Calculated properties

MoTiN2 (space group P63/mmc), temperature: 300, mass of: N, mass: 3.0 | Boltzmann equation in r²SCAN, with N's mass set to 3 (remark: without scattering by electrons; metallic, and in good metals electrons carry most of the heat; the lattice part leaves out scattering by electrons, so may be too high) | lattice thermal conductivity along b at 300 K by the Boltzmann equation in r2SCAN, with one element's mass changed 90.76 W/(m K) | lattice thermal conductivity along c at 300 K by the Boltzmann equation in r2SCAN, with one element's mass changed 59.98 W/(m K)
V8O (space group P42/mnm), temperature: 300, mass of: O, mass: 200.0 | Boltzmann equation in r²SCAN, with O's mass set to 200 (remark: without scattering by electrons; metallic, and in good metals electrons carry most of the heat; the lattice part leaves out scattering by electrons, so may be too high) | lattice thermal conductivity along b at 300 K by the Boltzmann equation in r2SCAN, with one element's mass changed 12.66 W/(m K) | lattice thermal conductivity along c at 300 K by the Boltzmann equation in r2SCAN, with one element's mass changed 24.33 W/(m K)
Sc4GeTe4 (space group C2/m), temperature: 300, mass of: Sc, mass: 127.6 | Boltzmann equation in r²SCAN+rVV10, with Sc's mass set to 127.6 (remark: without scattering by electrons) | lattice thermal conductivity along b at 300 K by the Boltzmann equation in r2SCAN, with one element's mass changed 5.60 W/(m K) | lattice thermal conductivity along c at 300 K by the Boltzmann equation in r2SCAN, with one element's mass changed 3.48 W/(m K)
AuLa5Te4 (space group I4/m), temperature: 300, mass of: Te, mass: 64.0 | Boltzmann equation in r²SCAN+rVV10, with Te's mass set to 64 (remark: without scattering by electrons; metallic, and in good metals electrons carry most of the heat; the lattice part leaves out scattering by electrons, so may be too high) | lattice thermal conductivity along b at 300 K by the Boltzmann equation in r2SCAN, with one element's mass changed 6.87 W/(m K) | lattice thermal conductivity along c at 300 K by the Boltzmann equation in r2SCAN, with one element's mass changed 12.29 W/(m K)
Mo2WO6 (space group P21/c), temperature: 300, mass of: W, mass: 96.0 | Boltzmann equation in r²SCAN, with W's mass set to 96 (remark: without scattering by electrons; metallic, and in good metals electrons carry most of the heat; the lattice part leaves out scattering by electrons, so may be too high) | lattice thermal conductivity along b at 300 K by the Boltzmann equation in r2SCAN, with one element's mass changed 33.59 W/(m K) | lattice thermal conductivity along c at 300 K by the Boltzmann equation in r2SCAN, with one element's mass changed 35.77 W/(m K)
PbY2Te (space group I41/amd), temperature: 300, mass of: Pb, mass: 127.6 | Boltzmann equation in r²SCAN+rVV10, with Pb's mass set to 127.6 (remark: without scattering by electrons; metallic, and in good metals electrons carry most of the heat; the lattice part leaves out scattering by electrons, so may be too high) | lattice thermal conductivity along b at 300 K by the Boltzmann equation in r2SCAN, with one element's mass changed 23.27 W/(m K) | lattice thermal conductivity along c at 300 K by the Boltzmann equation in r2SCAN, with one element's mass changed 13.82 W/(m K)